DFT results

1. CrTe4V4 (I4/m): HSE06 hybrid DFT calculated minimum direct energy gap 0.897 eV